Computed values

We ran OFR2 on Hf8Si (I4/mmm, No. 139) and found that its density of electronic states g(E) within roughly 0.4 eV on either side of the Fermi level is 1.007 states/eV per atom. When a 2D sheet of ordered SnS0.5Se1.5 (P2/m, No. 10) (2-layer slab) is calculated with r²SCAN+D3(BJ), the mean nearest-neighbour distance is 2.649 angstrom, the out-of-plane distance between the outermost atoms is 9.243 angstrom and the average interlayer distance d is 6.117 angstrom. We ran PBEsol on the (001) surface plane of MoGe2O6 (C2/c, No. 15) (5.3 Å thick film) and found that its surface energy is 0.2 J m-2. When La_i^{0} in Bi8Zn3La4 (Fmm2, No. 42) (supercell size: 30 atoms, reference: pure elements) is calculated with PBEsol (remark: doubtful), the ΔE_f is 1.2 eV.